Calculated properties

According to r2SCAN+SOC, H4SY2 (space group #166) has a calculated band gap of 1.5 eV.
According to DFT (PBEsol), CaLi2Sb2Zn (space group #115) (remark: doubtful) has a static dielectric constant of 21.